Computed values

Crystal & Case & Functional & Remark & Result \\
\hline
Si(100)-(2×1) surface with every surface dimer terminated by one H per atom & etch step H2O2(g) → H2O (near the surface, with no covalent bond to it) + O (on the site's own Si and its neighbour Si), with the surface's Si-Si parted (the first reaction of H2O2 near the Si-Si back bond of (*O)(*Si)(*SiH)SiH; O inserted in one of its back bonds), 1.18 nm² supercell & transition-state theory on HSE06-D3(BJ)//r2SCAN+rVV10 with a CCSD(T) cluster correction & r2SCAN+rVV10 missed its lab check on barriers; another bond may react more easily & lg(r/s⁻¹) per free surface site at 25 °C, starting from the gas at a pressure of 1 Torr -8.4; lg(r/s⁻¹) per free surface site at 250 °C, starting from the gas at a pressure of 1 Torr -3.8; lg(r/s⁻¹) per free surface site at 600 °C, starting from the gas at a pressure of 1 Torr -1.2; log10 of the rate coefficient in s⁻¹ for crossing the activation barrier from the adsorbed state, 25 °C -2.7; log10 of the rate coefficient in s⁻¹ for crossing the activation barrier from the adsorbed state, 250 °C 3.8; log10 of the rate coefficient in s⁻¹ for crossing the activation barrier from the adsorbed state, 600 °C 7.2 \\
amorphous SiO2 with 4.1 OH per nm² & etch step (*O)3SiF + HF(g) → (*O)2SiF2 + *OH (HF breaking the Si-O back bond), at a site where one Si atom starts bonded to F at 1.58, O at 1.60, O at 1.61, O at 1.63 Å, 1.45 nm² cell & transition-state theory on ωB97M-V//r2SCAN+rVV10 with a CCSD(T) cluster correction & r2SCAN+rVV10 missed its lab check on barriers; one patch of a glass that a learned potential made; one site of one small amorphous model; the reference surface relaxed to a lower form; the surface is metastable, as it has a lower form & lg(r/s⁻¹) per free surface site at 25 °C, starting from the gas at a pressure of 1 Torr -14.0; lg(r/s⁻¹) per free surface site at 250 °C, starting from the gas at a pressure of 1 Torr -7.0; lg(r/s⁻¹) per free surface site at 600 °C, starting from the gas at a pressure of 1 Torr -3.2; log10 of the rate coefficient in s⁻¹ for crossing the activation barrier from the adsorbed state, 25 °C -10.5; log10 of the rate coefficient in s⁻¹ for crossing the activation barrier from the adsorbed state, 250 °C -0.7; log10 of the rate coefficient in s⁻¹ for crossing the activation barrier from the adsorbed state, 600 °C 4.5 \\
clean Si(001)-2×1 & reaction H2O(g) → OH* + H* (dissociative adsorption; OH goes to the Si atom and H to the Ge atom) at the two atoms of one dimer (bare Si and bare Ge), 2.36 nm² cell & transition-state theory on RPBE//r2SCAN+rVV10 & r2SCAN+rVV10 missed its lab check on barriers & log rate (base 10, s⁻¹ per free site) with the gas at 1 Torr as the initial state, at 400 °C 1.1; log rate (base 10, s⁻¹ per free site) with the gas at 1 Torr as the initial state, at 600 °C 1.4; log rate (base 10, s⁻¹ per free site) with the gas at 1 Torr as the initial state, at 800 °C 1.6; log rate (base 10, s⁻¹ per free site) with the gas at 1 Torr as the initial state, at 1000 °C 1.7; lg(k/s⁻¹), adsorbed state → TS, at 400 °C 9.1; lg(k/s⁻¹), adsorbed state → TS, at 600 °C 9.9 \\